| formula | symmetry | system | theory | remark | BSE-calculated cross-section σ at the first peak of the sulfur K-edge NEXAFS spectrum [Mb] |
|---|---|---|---|---|---|
| AuLiS | Fddd | - | the Bethe-Salpeter equation for an X-ray absorption spectrum (on r2SCAN's bands) | - | 0.28 |
| Ge4Te3S | Pmn21 | - | the Bethe-Salpeter equation for an X-ray absorption spectrum (on r2SCAN's bands) | - | 0.40 |
| CdEr4S7 | Cm | - | the Bethe-Salpeter equation for an X-ray absorption spectrum (on r2SCAN's bands) | at one of S's 7 sites | 0.18 |
| BiOS | Cmce | - | the Bethe-Salpeter equation for an X-ray absorption spectrum (on r2SCAN's bands) | - | 0.35 |
| AsBi3S3 | R3m | - | the Bethe-Salpeter equation for an X-ray absorption spectrum (on r2SCAN's bands) | - | 0.36 |
| CuInSTe | I212121 | - | the Bethe-Salpeter equation for an X-ray absorption spectrum (on r2SCAN's bands) | - | 0.21 |
| AgAlMg2S4 | Pmn21 | element: S | the Bethe-Salpeter equation for an X-ray absorption spectrum (on r2SCAN's bands) | at one of S's 3 sites | 0.28 |
| BiCu2KS3 | P-1 | - | the Bethe-Salpeter equation for an X-ray absorption spectrum (on r2SCAN's bands) | at one of S's 6 sites | 0.21 |
| chalcopyrite CuGaS2 | - | - | the Bethe-Salpeter equation for an X-ray absorption spectrum (on r2SCAN's bands) | - | 0.27 |
| GaPSZn | R3m | - | the Bethe-Salpeter equation for an X-ray absorption spectrum (on r2SCAN's bands) | at one of S's 2 sites | 0.29 |
| Ag2SSnTe3Zn | Cm | - | the Bethe-Salpeter equation for an X-ray absorption spectrum (on r2SCAN's bands) | - | 0.12 |